Compound & Symmetry & Theory & Result \\
\hline
SrNb2O4 & Pbcm & HSE & theoretical min. direct gap 2.20 eV; density 6.05 g/cm3; signed distance to the hull of all other phases (positive above) -49 meV atom⁻¹ \\
zinc-blende Ge0.5Si0.5 & - & HSE & theoretical min. direct gap 2.50 eV; density 3.91 g/cm3; signed distance to the hull of all other phases (positive above) 18 meV atom⁻¹ \\
La3Ti2Ge4N11 & Pc & r²SCAN & theoretical min. direct gap 3.12 eV \\
trigonal Ge7Si5 & P31m, No. 157 & HSE & theoretical min. direct gap 0.94 eV; theoretical band gap with SOC 0.73 eV; density 4.16 g/cm3; signed distance to the hull of all other phases (positive above) 30 meV atom⁻¹ \\
orthorhombic CsGaSb3As & Pnma, No. 62 & HSE & theoretical min. direct gap 1.11 eV \\
RbNbO3 & R3m & HSE & theoretical min. direct gap 4.85 eV \\
monoclinic Si3F10 & P2_1, No. 4 & HSE & theoretical min. direct gap 4.03 eV; density 1.73 g/cm3; signed distance to the hull of all other phases (positive above) 52 meV atom⁻¹ \\
HgCdAsBr & P2/m & r²SCAN+rVV10 & theoretical min. direct gap 1.41 eV \\